Computed values

- Na2W4O13 [P-1]: r2SCAN+rVV10 density 6.40 g/cm³, energy above competing phases -4 meV/atom, cohesive energy 6.18 eV/atom
- NiCuTe2O8 [P21/c, #14]: a study of an altermagnet's splitting in HSE06 (with r2SCAN's k-mesh correction) (remark: from a coarse k-mesh) mean altermagnetic splitting in HSE06 0.049 eV
- K2Tl8Se5 [P1]: r2SCAN+rVV10 volume 31.0 Å³ per atom
- Al2CrSe4 [C2/m]: r²SCAN formation energy -0.90 eV per atom